compound; space group; case; theory; remark; result; lab value
SnGeBi4Te8; -; sheet, +2% uniaxial strain along a shortest lattice vector; rSCAN; -; EA 4.37 eV; -
B3Ga3N5Sb; P3m1, #156; -; PET-OMat-S (machine-learned potential); doubtful: it includes the strain energy of another functional's geometry; ΔHf -0.32 eV per atom; -
CaHI; -; sheet, on the lattice of CaHBr; DFT-PBEsol; -; "thickness between the outermost atoms 5.833 Å; average I-site bond length (8 nearest neighbors) 3.305 Å"; -
TiO2 (titanium(IV) oxide); P3221, #154; +0.75% equibiaxial strain in (0001); mBJ; -; conduction-band effective mass 1.32 m₀; unstrained TiO2 (anatase, I41/amd): electron mass = 1 m_e (approximate)
HfNi2Si2; I4/mmm, #139; +1.6% equibiaxial strain in (001); PET-OMat-S (machine-learned potential); -; V/N 13.7 A^3/atom; -
SiC (carborundum); P3m1, #156; -; DFT-r2SCAN; -; computed direct band gap 3.301 eV; SiC (3C, F-43m): smallest direct gap = 6.0 eV (298 K)
Br5CdIRb2Sn; Pmmm, #47; at the lattice parameters of Rb2PbSnIBr5; DFT-PBEsol; -; "nearest-neighbor distance averaged over all atoms 3.098 Å; average Cd-site bond length (6 nearest neighbors) 2.894 Å"; -
Ti2N2O; Cmc21; +2% uniaxial strain along [100], other dimensions held; DFT-PBE; doubtful; harmonic average of the effective mass of holes over crystal directions 1.841 m₀; -
L12 FeNi3; Pm-3m, #221; at the lattice parameters of Ni3Al; DFT-PBEsol; -; B0 196 GPa; -
Al2PSb; R3m, #160; -2.4% equibiaxial strain in (11-20); DFT-PBEsol; doubtful: the gap is so narrow that the bands may be crossed or inverted; computed band gap 0.03 eV; -
CuTi; P-6m2, #187; -; PET-OMat-S (machine-learned potential); -; lowest zone-center optical phonon frequency (negative if imaginary) 111.6 cm-1; -
Ba2O6TeZn; Fm-3m, #225; +2% equibiaxial strain in (001); HSE06@PBE; -; computed direct band gap 2.269 eV; -